First-principles data

Cu2IrGa (F-43m) by r2SCAN (remark: elastically unstable) -> theoretical density 12.5 g/cc
ordered Ba0.5Sr0.5Mg (P4/mmm) by r2SCAN -> interband imaginary permittivity ε″ at 0.5 eV 81, interband imaginary permittivity ε″ at 0.75 eV 36, interband imaginary permittivity ε″ at 1 eV 14, interband imaginary permittivity ε″ at 1.25 eV 9.8, interband imaginary permittivity ε″ at 1.5 eV 9.3, interband imaginary permittivity ε″ at 2 eV 12
BaNiO2 (Cmcm) by r2SCAN+U -> single-crystal elastic constant C11 160 GPa, single-crystal elastic constant C12 65.7 GPa, single-crystal elastic constant C13 23.2 GPa, single-crystal elastic constant C22 166 GPa, single-crystal elastic constant C23 57.0 GPa, single-crystal elastic constant C33 155 GPa
C14H14N2O5 (P-1) by r2SCAN+rVV10 -> hole mass 6° off the a-axis 2.2 mₑ, hole mass m_h at 6° off the b-axis 14 mₑ
YIrZn4 (F-43m) by r2SCAN -> Zn–Zn nearest-neighbor distance 2.51 Å, shortest Ir–Zn bond length 2.96 Å, shortest Y–Zn bond length 2.97 Å
BaAu (Fm-3m), 197Au Mössbauer spectrum by r2SCAN -> nuclear quadrupole splitting of Au 0.00 mm/s
Ag2PbHgCl6 (R3) by r2SCAN+rVV10 -> occupied Hg 5d band centre relative to the VBM -6.20 eV, 3p-projected electron count per Cl site in the occupied bands 5.6, occupied Cl 3p band centre relative to the VBM -2.87 eV
LiCa2C3H (P4/mbm) by r2SCAN -> avg. Bader charge (Li) 0.87 e, avg. Bader charge (Ca) 1.44 e, avg. Bader charge (C) -0.98 e, avg. Bader charge (H) -0.81 e
RhPd14Zn (Amm2) by r2SCAN -> shortest Pd–Zn bond length 2.71 Å, shortest Rh–Pd bond length 2.72 Å, Pd–Pd nearest-neighbor distance 2.73 Å
Ag2PdAlF6 (P-1) by r2SCAN -> rigidity modulus 21.2 GPa, modulus of elasticity 57.9 GPa, Poisson coefficient 0.37, theoretical density 6.01 g/cc, K 68.3 GPa, universal anisotropy factor A_U 2.1
Cs2RbMo3F12 (R-3m) by HSE06 -> largest sphere-integrated Mo moment magnitude 1.69 μB
Nd5As2O10Cl (C2/m) by r2SCAN -> E(VB) − E(VB−1) 0.19 eV